Compound  Symmetry  System  Functional  Remark  Result
Ni2Ag2Cu2Al9  P3m1  Mg-on-Cu substitution (site 2 of 2), 1 out of 6  PBEsol  -  substitutional energy 1.70 eV
Zn2AlNO2  Cmc21  -  r2SCAN+D3(BJ)-ATM  -  formation energy -1.71 eV/atom
Ca3BSbO3  P63/mmc  Ge-on-B substitution, 1 out of 6  HSE06  -  calculated largest energy gap near the Fermi level 1.873 eV; calculated energy gap between occupied and unoccupied states 0.769 eV; total magnetic moment per cell 1 Bohr magnetons; largest atomic spin magnetic moment 0.112 Bohr magnetons
YAlCO  R-3m  (11-20) surface, 5.2 Å thick layer  r²SCAN  -  conduction band minimum below the vacuum level 2.78 eV
YSiTe3  P-31m  two-dimensional (2D) nanosheet, 3-layer  LDA+SOC  -  directionally averaged hole effective mass (harmonic mean) 0.211 m₀
PtAu3  C2/m  neutral interstitial H, 32-atom simulation cell, Pt-rich chemical potentials  rMS-RPBEl  doubtful: it includes the strain energy of another functional's geometry  E_f 0.66 eV
CdHg2ZnS4  I-42m  -  PBEsol  -  calculated largest energy gap near the Fermi level 0.339 eV; calculated energy gap between occupied and unoccupied states 0.339 eV
Cs5AuAs2  R-3m  -  HSE06  -  Hill-averaged shear modulus G_H 5.91 GPa; E_Hill 15.76 GPa; elastic modulus C11 26.62 GPa; elastic modulus C12 13.87 GPa; elastic modulus C13 5.73 GPa; elastic modulus C33 37.62 GPa
Pd3CuIn2  P4/mmm  (110) surface, 4.6 Å thick layer  HSE06  doubtful: it includes the strain energy of another functional's geometry  surface energy σ 0.94 J/m^2
SnSi8C  Cm  -  PBEsol  -  θ_D from elastic constants 530.2 K
CaMgAg4Au  I-4m2  -  PET-OMAD-S (machine-learned potential)  -  elastic modulus C44 21.83 GPa; highest phonon frequency at q = 0 for the cell used in the calculation 298.3 cm-1; excess enthalpy over a mechanical mixture of I-4m2 CaMgAg5 and I-4m2 CaMgAu5 1.040 meV atom⁻¹; ν (Hill average) 0.341; polycrystalline P-wave velocity 3.688 km s⁻¹; polycrystalline shear wave velocity 1.814 km s⁻¹
Ti8Ir2Ga  C2/m  -  MACE-MPA-0 (machine-learned potential)  without LO-TO splitting  highest-frequency Γ mode without LO–TO splitting 249 cm-1